Simulation summary

* O diffusion along the Σ17 (410)[001] symmetric tilt grain boundary in fcc Cu: RPBE (remark: the same calculation in r2SCAN missed its lab check) ΔE_seg (reference: most stable solute site in bulk Cu, negative = segregation favored) -1.10 eV